According to DFT (PBEsol), ordered Hf₁.₂₅Zr₀.₇₅S (Cm) has a mixing enthalpy with respect to P63/mmc Hf₂S and P63/mmc Zr₂S of 0.373 meV atom⁻¹.